Simulation summary

[HSE] HfZrO₄ [Pc], yttrium–titanium defect pair (Y_Zr–Ti_Hf), polar orthorhombic phase, Hf and Zr in alternate (001) planes, charge 0, spin 1/2, about C1 symmetry, nucleus: Zr with 7 O at 1.98 to 2.29 Å, 3.15 Å from the atom with the most spin (remark: hardly checked against measurements for such a metal; a lower, rearranged state exists; the isotropic part lacks core polarization): axial ⁹¹Zr hyperfine coupling b (A∥ = a + 2b) = -0.24 MHz
[HSE] m-ZrO₂, gold dopant on a zirconium site (Au_Zr), charge -2, spin 1/2, about C1 symmetry, nucleus: Zr with 7 O at 2.00 to 2.28 Å, 3.67 Å from the atom with the most spin (remark: hardly checked against measurements for such a metal; the isotropic part lacks core polarization): axial ⁹¹Zr hyperfine coupling b (A∥ = a + 2b) = -0.89 MHz